Task: estimate the hybrid DFT (HSE06) result for C on Si's site near the interface of nitrided SiO2 on the polar faces of 4H-SiC (0.9 Å into the amorphous SiO2 from interface 2, the C face, (000-1), of 4H-SiC against nitrided SiO2, at a site bonded to 1 C + 3 O) (remark: one site in one model; its depth differs with its charge; this method missed its lab check).
Answer: isotropic C-13 HFC of the atom with the most spin, q = -1 596.5 MHz